* amorphous InGaZnO4 (cooled at 270 K/ps), In atom (neighbours O at 2.07, 2.13, 2.21, 2.29, 2.39 and 2.51 Å; nearest metal Ga at 3.08 Å; 4.06 Å from the defect) at an O vacancy (charge +1; the missing O was bonded to 2 In and 1 Ga; nearest metals Ga at 1.3 Å, In at 2.3 Å, In at 3.0 Å, Zn at 3.1 Å and Zn at 3.6 Å): LAK on r²SCAN geometries (remark: a learned potential made the glass; it may ionize in a larger cell; this form is never the stable one in HSE06) net s spin on the atom (in its PAW sphere) 0.007 electrons, net p spin on the atom (in its PAW sphere) 0.002 electrons, net d spin on the atom (in its PAW sphere) 0.000 electrons